Calculated properties

According to ωB97M-V//ωB97X-D3(BJ), the WCl₅ + NH₂⁺ product channel in the gas-phase dissociation of WCl₅(NH₂)⁺ (remark: not checked against measurements) has an E_diss at 0 K of 3.74 eV.
According to ωB97M-V//ωB97X-D3(BJ), the gas-phase dissociation Si(OH)3(OMe)⁺ → Si(OH)2(OMe) + OH⁺ (remark: not checked against measurements) has an E_diss at 0 K of 8.98 eV.
At the ωB97M-V//ωB97X-D3(BJ) level, the dissociation of rearranged CClI₃⁺ into CClI₂⁺ and I in the gas phase (remark: not checked against measurements) shows an E_diss at 0 K of 0.09 eV.
At the ωB97M-V//ωB97X-D3(BJ) level, the breakup of the free negative ion CdF⁻ into atomic cadmium and F⁻ (remark: not checked against measurements) shows an E_diss at 0 K of 1.37 eV.
At the ωB97M-V//ωB97X-D3(BJ) level, the gas-phase dissociation SiMeBr2⁺ → SiMeBr + Br⁺ (remark: not checked against measurements) shows an E_diss at 0 K of 7.14 eV.
At the ωB97M-V//ωB97X-D3(BJ) level, CuCl(OH)⁻(g) → Cu(OH)⁻(g) + Cl(g) (remark: not checked against measurements; the double hybrid and the other functionals disagree) shows an E_diss at 0 K of 5.54 eV.
At the ωB97M-V//ωB97X-D3(BJ) level, the gas-phase dissociation RhCl2(NH2)⁺ → RhCl2 + NH2⁺ (remark: not checked against measurements; unsure, as CCSD(T) disagrees) shows an E_diss at 0 K of 3.79 eV.
According to ωB97M-V//ωB97X-D3(BJ), the Sn(SH)₃⁻ + SH dissociation channel of gas-phase Sn(SH)₄⁻ (remark: not checked against measurements) has an E_diss at 0 K of 1.26 eV.
According to ωB97M-V//ωB97X-D3(BJ), the dissociation of gaseous Si(CF₃)Cl₂⁺ into Si(CF₃)Cl and Cl⁺ (remark: not checked against measurements) has an E_diss at 0 K of 7.97 eV.
At the ωB97M-V//ωB97X-D3(BJ) level, the gas-phase dissociation Se(iPr)Cl⁻ → SeCl⁻ + iPr (remark: not checked against measurements) shows an E_diss at 0 K of 1.59 eV.
According to ωB97M-V//ωB97X-D3(BJ), the gas-phase dissociation FeCpMe(CO)⁺ → FeCpMe + CO⁺ (remark: not checked against measurements; a ground state's spin is unsure; a structure keeps a stray imaginary mode) has an E_diss at 0 K of 7.59 eV.
According to ωB97M-V//ωB97X-D3(BJ), the gas-phase dissociation InH2(SiMe3)⁻ → InH2⁻ + SiMe3 (remark: not checked against measurements) has an E_diss at 0 K of 2.05 eV.
At the ωB97M-V//ωB97X-D3(BJ) level, the gas-phase dissociation c-C5HF7⁻ → C5HF6⁻ (SMILES F[C]1C(F)=CC(F)(F)C1(F)F) + F (parent molecule: 1,3,3,4,4,5,5-heptafluorocyclopentene) (remark: not checked against measurements) shows an E_diss at 0 K of 2.96 eV.
At the ωB97M-V//ωB97X-D3(BJ) level, the gas-phase dissociation TaH2F2⁻ → TaHF2⁻ + H (remark: not checked against measurements; a ground state's spin is unsure) shows an E_diss at 0 K of 2.94 eV.
According to ωB97M-V//ωB97X-D3(BJ), the gas-phase dissociation SiEtCl2⁺ → SiCl2 + C2H5⁺ (remark: not checked against measurements) has an E_diss at 0 K of 2.72 eV.
At the ωB97M-V//ωB97X-D3(BJ) level, the gas-phase dissociation HfH(NMe2)3⁻ → HfH(NMe2)2⁻ + NMe2 (remark: not checked against measurements; more diffuse functions might bind the anion more; the ion is at best metastable) shows an E_diss at 0 K of 3.59 eV.
According to ωB97M-V//ωB97X-D3(BJ), gas-phase OH elimination from Sc(OH)⁺ leaving bare Sc⁺ (remark: not checked against measurements; unsure, as CCSD(T) disagrees) has an E_diss at 0 K of 5.14 eV.
According to ωB97M-V//ωB97X-D3(BJ), the gas-phase dissociation CoMe(CO)3⁻ → Co(CO)3⁻ + CH3 (remark: not checked against measurements; far from the other functionals; the double hybrid and the other functionals disagree) has an E_diss at 0 K of 1.80 eV.
According to ωB97M-V//ωB97X-D3(BJ), the splitting of a free, rearranged WHCl₅⁺ ion into neutral WCl₅ and a singly charged hydrogen cation (remark: not checked against measurements) has an E_diss at 0 K of 7.36 eV.
According to ωB97M-V//ωB97X-D3(BJ), MoOCl(NH₂)⁻(g) → MoO(NH₂)⁻(g) + Cl(g) (remark: not checked against measurements) has an E_diss at 0 K of 5.08 eV.
According to ωB97M-V//ωB97X-D3(BJ), the gas-phase dissociation pyridine⁺ → C5H4N (SMILES [c]1ccncc1) + H⁺ (remark: not checked against measurements) has an E_diss at 0 K of 9.13 eV.
At the ωB97M-V//ωB97X-D3(BJ) level, the gas-phase dissociation HfBr(NMe2)2⁻ → Hf(NMe2)2 + Br⁻ (remark: not checked against measurements) shows an E_diss at 0 K of 1.66 eV.
At the ωB97M-V//ωB97X-D3(BJ) level, the gas-phase dissociation Fe(acac)⁺ → Fe + acac⁺ (rearranged) (acac: acetylacetonato) (remark: not checked against measurements) shows an E_diss at 0 K of 5.43 eV.
At the ωB97M-V//ωB97X-D3(BJ) level, gas-phase elimination of atomic iodine from PI₃⁺ yielding PI₂⁺ (remark: not checked against measurements) shows an E_diss at 0 K of 1.20 eV.
At the ωB97M-V//ωB97X-D3(BJ) level, the dissociation of RuOI⁻ into RuI and O⁻ in the gas phase (remark: not checked against measurements; unsure, as CCSD(T) disagrees) shows an E_diss at 0 K of 5.58 eV.
According to ωB97M-V//ωB97X-D3(BJ), the gas-phase dissociation GeMe3F⁺ → GeMe2F + CH3⁺ (remark: not checked against measurements) has an E_diss at 0 K of 3.58 eV.
According to ωB97M-V//ωB97X-D3(BJ), the dissociation of Rh(PF₃)⁻ into Rh⁻ and PF₃ in the gas phase (remark: not checked against measurements; unsure, as CCSD(T) disagrees; an atom's spin-orbit lowering may be too small) has an E_diss at 0 K of 2.38 eV.
According to ωB97M-V//ωB97X-D3(BJ), the gas-phase dissociation Si(OH)(OtBu)2⁺ → Si(OH)(OtBu)⁺ + OtBu (remark: not checked against measurements) has an E_diss at 0 K of 5.63 eV.
At the ωB97M-V//ωB97X-D3(BJ) level, the gas-phase dissociation HfCl2(OiPr)⁻ → HfCl(OiPr) + Cl⁻ (remark: not checked against measurements; the spin-orbit correction may lower a closed shell slightly too much) shows an E_diss at 0 K of 2.38 eV.
At the ωB97M-V//ωB97X-D3(BJ) level, the gas-phase dissociation GaMe(O2CH)⁻ → GaMe + O2CH⁻ (remark: not checked against measurements) shows an E_diss at 0 K of 1.31 eV.
At the ωB97M-V//ωB97X-D3(BJ) level, the gas-phase dissociation Si(CH2tBu)Cl3⁺ → SiCl3 + CH2tBu⁺ (rearranged) (remark: not checked against measurements) shows an E_diss at 0 K of 0.50 eV.
According to ωB97M-V//ωB97X-D3(BJ), the gas-phase dissociation TaCl(NMe2)⁻ → TaCl⁻ + NMe2 (remark: not checked against measurements; a ground state's spin is unsure) has an E_diss at 0 K of 3.77 eV.